| Crystal | Space group | Method | Computed VBM–CBM gap [eV] |
|---|---|---|---|
| MgSe2 | I4/mcm | SOGGA11 | 0.00 |